Computed values

When a (110) slab of WCo5Al4 [P4/mmm, tetragonal] (7.8 Å film) is calculated with DFT (PBEsol), the average DOS within approximately ±0.2 eV of the Fermi level is 0.774 states/eV per atom.

When a (110) slab of CrRuIrGa [F-43m, cubic] (6.3 Å film) is calculated with DFT-LDA (remark: not the ground state), the average DOS within approximately ±0.2 eV of the Fermi level is 1.250 states/eV per atom, the electron spin polarization in an energy window around E_F is 37.92 % and the largest local spin magnetic moment μ_spin is 2.390 μ_B.

When Ba2PdGe [R3m, rhombohedral] is calculated with r2SCAN meta-GGA, the average DOS within approximately ±0.2 eV of the Fermi level is 0.525 states/eV per atom and the mean Fermi velocity ⟨v_F⟩ is 3.432 10⁵ m/s.

We ran r2SCAN+SOC on the (110) surface of La5CS4 [I4/m] (6.4 Å film) and found that its average DOS within approximately ±0.2 eV of the Fermi level is 0.514 states/eV per atom.

We ran r2SCAN meta-GGA on a (100) slab of CaPtGeSi2 [I4mm, tetragonal] (6.4 Å film) (remark: doubtful) and found that its average DOS within approximately ±0.2 eV of the Fermi level is 0.454 states/eV per atom.

We ran r2SCAN meta-GGA on a (110) slab of Mn5Fe2Ni3 [Cmmm, orthorhombic] (9.3 Å film) (remark: doubtful: this method may have relaxed the cell to another structure than the given one) and found that its average DOS within approximately ±0.2 eV of the Fermi level is 0.396 states/eV per atom, its electron spin polarization in an energy window around E_F is -11.68 % and its largest local spin magnetic moment μ_spin is 4.056 μ_B.

We ran DFT (PBEsol) on YTi2S4I [P4/mmm, tetragonal] and found that its average DOS within approximately ±0.2 eV of the Fermi level is 0.495 states/eV per atom, its shear modulus (VRH average) is 30.98 GPa, its polycrystalline Young's modulus (Hill) is 80.03 GPa, its C11 is 174.5 GPa, its C12 is 63.38 GPa and its C13 is 16.58 GPa.

We ran vdW-DF3-opt2 on Ge9C [R3m] and found that its average DOS within approximately ±0.2 eV of the Fermi level is 0.079 states/eV per atom.

We ran r2SCAN+D3(BJ) on the (100) surface of Ba2Mg6In [C2/m] (5.3 Å film) and found that its average DOS within approximately ±0.2 eV of the Fermi level is 0.742 states/eV per atom.

When HfAgZn [I4mm, tetragonal] is calculated with HSE06 hybrid DFT, the average DOS within approximately ±0.2 eV of the Fermi level is 0.552 states/eV per atom and the mean Fermi velocity ⟨v_F⟩ is 6.037 10⁵ m/s.

We ran r2SCAN meta-GGA on the (001) surface of WCr [Imma] (12.8 Å film) and found that its average DOS within approximately ±0.2 eV of the Fermi level is 0.727 states/eV per atom.

When TiNbMnRu [F-43m] is calculated with PBEsol+SOC, the average DOS within approximately ±0.2 eV of the Fermi level is 0.329 states/eV per atom.

We ran r2SCAN meta-GGA on a (010) slab of Y2NiGe [P21/m, monoclinic] (6.1 Å film) and found that its average DOS within approximately ±0.2 eV of the Fermi level is 0.532 states/eV per atom.

We ran BLYP on a (001) slab of LuNiAl2 [Cmcm, orthorhombic] (10.2 Å film) and found that its average DOS within approximately ±0.2 eV of the Fermi level is 0.616 states/eV per atom.

We ran r2SCAN meta-GGA on Sr2MgPt2Sn3 [Cm] and found that its average DOS within approximately ±0.2 eV of the Fermi level is 0.369 states/eV per atom.

We ran vdW-DF2 on a (100) slab of Zr2Mo3Ge4 [P21/c, monoclinic] (12.8 Å film) and found that its average DOS within approximately ±0.2 eV of the Fermi level is 0.740 states/eV per atom.

When the (100) surface of SrHfIr2Al [I-4m2] (8.5 Å film) is calculated with HLE17, the average DOS within approximately ±0.2 eV of the Fermi level is 0.484 states/eV per atom.

When PdNiAu6 [I4/mmm] is calculated with HSE06 hybrid DFT, the average DOS within approximately ±0.2 eV of the Fermi level is 0.285 states/eV per atom.

We ran DFT (PBEsol) on a (100) thin film of CeCu2Si2 (about 8 Å thick) and found that its average DOS within approximately ±0.2 eV of the Fermi level is 2.216 states/eV per atom.

When the (101) surface of MnCo5 [P4/mmm] (11.9 Å film) is calculated with r2SCAN meta-GGA, the average DOS within approximately ±0.2 eV of the Fermi level is 0.805 states/eV per atom, the electron spin polarization in an energy window around E_F is -59.09 % and the largest local spin magnetic moment μ_spin is 3.470 μ_B.

When A15 iron is calculated with r2SCAN+rVV10, the average DOS within approximately ±0.2 eV of the Fermi level is 0.766 states/eV per atom, the electron spin polarization in an energy window around E_F is -67.77 % and the largest local spin magnetic moment μ_spin is 2.821 μ_B. Measurements on Fe (γ, Fm-3m) find an ordered moment of 0.7 μB (for Fe, neutron diffraction).

When a (010) slab of RhNi3Si2 [Pmc21, orthorhombic] (20.7 Å film) is calculated with DFT-LDA, the average DOS within approximately ±0.2 eV of the Fermi level is 0.306 states/eV per atom.

We ran vdW-DF3-opt1 on a (001) slab of AgInBi [Immm, orthorhombic] (11.7 Å film) (remark: doubtful) and found that its average DOS within approximately ±0.2 eV of the Fermi level is 0.575 states/eV per atom.

When RuPt2 [I4/mmm, tetragonal] is calculated with r2SCAN meta-GGA, the average DOS within approximately ±0.2 eV of the Fermi level is 1.377 states/eV per atom and the mean Fermi velocity ⟨v_F⟩ is 4.042 10⁵ m/s.

When SrPt2ZnGe [I-4m2] is calculated with DFT (PBEsol), the average DOS within approximately ±0.2 eV of the Fermi level is 0.532 states/eV per atom, the shear modulus (VRH average) is 17.93 GPa, the polycrystalline Young's modulus (Hill) is 50.92 GPa, the C11 is 132.7 GPa, the C12 is 76.08 GPa and the C13 is 105.9 GPa.

When CaRuBN [P4/nmm, tetragonal] is calculated with HSE06 hybrid DFT, the average DOS within approximately ±0.2 eV of the Fermi level is 0.402 states/eV per atom.

We ran HSE06 hybrid DFT on a (100) slab of GeSiC [I-4m2, tetragonal] (8.3 Å film) and found that its average DOS within approximately ±0.2 eV of the Fermi level is 0.160 states/eV per atom.

When AgSeO3 [P21/m, monoclinic] is calculated with optB86b-vdW, the average DOS within approximately ±0.2 eV of the Fermi level is 0.708 states/eV per atom.

When CoPt2Ni [Pmm2, orthorhombic] is calculated with HSEsol (remark: doubtful: the cells may be in different spin or electronic states, so their differences needn't come from the stated change), the average DOS within approximately ±0.2 eV of the Fermi level is 0.390 states/eV per atom, the electron spin polarization in an energy window around E_F is -39.92 % and the largest local spin magnetic moment μ_spin is 2.377 μ_B.

We ran HSE06 hybrid DFT on CoPt2Pd [P4/mmm, tetragonal] and found that its average DOS within approximately ±0.2 eV of the Fermi level is 0.364 states/eV per atom, its electron spin polarization in an energy window around E_F is -13.93 % and its largest local spin magnetic moment μ_spin is 2.424 μ_B.

When a (001) thin film of Ti5MoMn6 (about 12 Å thick ({110} on the underlying cubic axes), with Zr for the outermost Ti) is calculated with DFT (PBEsol), the average DOS within approximately ±0.2 eV of the Fermi level is 0.884 states/eV per atom, the electron spin polarization in an energy window around E_F is -29.51 % and the largest local spin magnetic moment μ_spin is 1.649 μ_B.

When a (100) slab of TaFeSi [Pnma, orthorhombic] (12.2 Å film) is calculated with r2SCAN+rVV10 (remark: doubtful), the average DOS within approximately ±0.2 eV of the Fermi level is 0.598 states/eV per atom, the electron spin polarization in an energy window around E_F is 4.12 % and the largest local spin magnetic moment μ_spin is 2.608 μ_B.